DFT results

WC gives Al₄Ba(100) (space group I4/mmm) (11.3 Å film) (remark: doubtful: it includes the strain energy of another functional's geometry) a surface energy of 0.94 J/m².
PBEsol0 predicts that a substitutional indium impurity at the zinc site (In_{Zn}) (site 2 of 2) in Zn₂Cd₃MgS₆ (space group P3m1) (1 in 6) (remark: doubtful) has a net spin moment of the cell of 0.500 μB and a largest spin moment on one atom of 0.166 μB.
WC gives ZnBaAsF (space group P4/nmm) a calculated widest gap near the Fermi level of 0.373 eV and a calculated gap between filled and empty levels of 0.373 eV.
PET-OMAD-S (machine-learned potential) predicts that SnCs₄GeI₁₂ (space group R3̄m) has a volume of 41.3 Å³ per atom.
DFT (LDA) gives the (110) surface of KNaAu2 (space group P4/mmm) (10.7 Å film) a density of states within about 0.2 eV of the Fermi level of 0.229 states/eV per atom.
DFT-PBE gives ZnCdSeTe(112̄0) (space group P3m1) (6.5 Å film) an electron affinity of 3.83 eV.
DFT-PBE predicts that PtAuSnGe7 (space group P1) (remark: doubtful: it includes the strain energy of another functional's geometry) has a formation energy of 0.01 eV per atom.
RPBE predicts that CoNi2RuSi8 (space group P4/mmm) (remark: doubtful: it includes the strain energy of another functional's geometry) has an energy of mixing from Ni3RuSi8 and Co3RuSi8 in the Pm-3m structure of -8.985 meV/atom.
DFT (LDA) predicts that In₈SeS₅ (space group P2/m) has a formation energy of -0.49 eV per atom.
PBE+D3(BJ) predicts that NiPS₃ (space group C2/m) (remark: not the ground state; doubtful: the smearing may have much effect on the result) has a net magnetic moment of 0.39 μB per atom.
MACE-MPA-0+D3(BJ) (machine-learned potential) gives GaAl₃O₆ (space group R3) a volume of 8.9 Å³ per atom.
DFT (LDA) gives Al2NP (space group R3m) a shear modulus (Hill average) of 50.27 GPa, a Young's modulus (Hill average) of 132.0 GPa, an elastic constant C11 of 177.2 GPa, an elastic constant C12 of 82.74 GPa and an elastic constant C13 of 67.96 GPa.
PET-OMat-S (machine-learned potential) gives NbTiN₂ (space group Pmm2) a formation energy of -1.32 eV per atom.
PBE+D3(BJ) gives a substitutional tantalum impurity at the molybdenum site (Ta_{Mo}) in MoWS₄ (space group R3m) (1 in 4) a lattice constant a of 3.182 Å, a lattice constant c of 35.46 Å, a mean distance from the doped site to its 6 nearest neighbours of 2.430 Å and a change in volume per atom of 0.068 %.
DFT-PBEsol predicts that a substitutional phosphorus impurity at the silicon site (P_{Si}) (site 3 of 9) in GeSi₉C₂ (space group Pm) (1 in 18) has a density of states within about 0.4 eV of the Fermi level of 0.141 states/eV per atom.
DFT-PBEsol gives Co₃Fe₂(001) (space group C2/m) (11.9 Å film) a work function of 4.44 eV.